Computed values

PBEsol predicts that orthorhombic V2RuSi in Ama2, #40 has a logarithmic average phonon frequency ω_log of 27.3 meV, a London penetration depth λL in the clean limit of 52 nm, a ξ_clean of 1510 nm and a λ⟨ω²⟩ of 326 meV².
PBEsol gives trigonal Mo2Tc in P-3m1, #164 a logarithmic average phonon frequency ω_log of 16.1 meV, a London penetration depth λL in the clean limit of 42 nm, a ξ_clean of 10 nm, a relative width of the superconducting gap distribution on the Fermi surface of 28 % and a λ⟨ω²⟩ of 506 meV².
r2SCAN predicts that tetragonal Cu4AgBe3 in P4/mmm, #123 (spin-orbit: if heavy) has a logarithmic average phonon frequency ω_log of 23.6 meV and a λep⟨(ħω)²⟩ in r²SCAN, including any correction for spin–orbit coupling of 372 meV².
PBEsol predicts that tetragonal Li2Pd2H3 in P4/mmm, #123 has a logarithmic average phonon frequency ω_log of 41.8 meV, a London penetration depth λL in the clean limit of 46 nm, a ξ_clean of 553 nm, a relative width of the superconducting gap distribution on the Fermi surface of 103 % and a λ⟨ω²⟩ of 2057 meV².